{"compound": "Ni3Si/Si(111) Schottky junction, with Sb segregation", "method": "r2SCAN", "areal energy density of the interface [J m-2]": 0.66}
{"compound": "TiSi2/CdSe(000-1) Schottky junction", "method": "r2SCAN", "areal energy density of the interface [J m-2]": 0.76}
{"compound": "Ru/AlSb(001) Schottky junction", "method": "r2SCAN", "areal energy density of the interface [J m-2]": 1.10}
{"compound": "V3Ge on Ge(111)", "method": "r2SCAN", "areal energy density of the interface [J m-2]": 1.02}
{"compound": "Ho/3C-SiC(110) Schottky junction", "method": "r2SCAN", "areal energy density of the interface [J m-2]": 0.70}
{"compound": "CoSi/Si(001) Schottky junction, with Ba segregation", "method": "r2SCAN", "areal energy density of the interface [J m-2]": 1.41}
{"compound": "RuAl on c-BN(110)", "method": "r2SCAN", "areal energy density of the interface [J m-2]": 3.67}
{"compound": "Zr2Si/Si(110) Schottky junction, with Er segregation", "method": "r2SCAN", "areal energy density of the interface [J m-2]": 0.24}